Simulation summary

With PBEsol, we obtain for triclinic ZrWSn2Se4S4 [P-1, #2] an isotropic aggregate V_S of 1.884 km/s and an elastic-constant Debye temperature T_D of 215.7 K.

With r2SCAN, we obtain for trigonal PtAg2CuAl4 [P3m1, #156] a formation energy of -0.33 eV per atom.